Within SevenNet-l3i5 (machine-learned potential), orthorhombic Co3Ni2Si10 in Immm is found to have a B0 of 177 GPa.
tetragonal CaHf2W2S6 in P4/mmm was studied in PET-OMAD-S (machine-learned potential), where its volume equals 19 Å³/atom.
zinc selenide (uniaxial [110] strain of +1.2%) was studied in DFT-PBE, where its effective mass of electrons equals 0.09 m_e. Experimentally, unstrained ZnSe (F-43m) has an electron mass of 0.16 m_e (298 K, density-of-states).
tetragonal germanium dioxide in P42/mnm (same cell size and shape as TiO2) was studied in hybrid DFT (HSE06), where its calculated energy band gap equals 2.1 eV. In experiments on unstrained GeO2 (rutile, P42/mnm), the band gap is 4.68 eV.
Within DFT-PBE, tetragonal Co6SnGeC2 in P4/mmm is found to have a density of states within about 0.2 eV of the Fermi energy of 0.853 states/eV per atom, a spin polarization around the Fermi energy of -2.44 % and a maximum site-projected spin moment of 0.371 μB.
Within PET-OMat-S (machine-learned potential), Ge3Sn3N8 in Pm (remark: without LO-TO splitting) is found to have an ω_max(Γ) of 828 cm^-1.
Within rSCAN, SrO2 in I4/mmm is found to have a calculated energy band gap of 3.5 eV.
orthorhombic CdZnGeO4 in Pmma was studied in DFT-PBE (remark: without LO-TO splitting), where its ω_max(Γ) equals 727 cm^-1.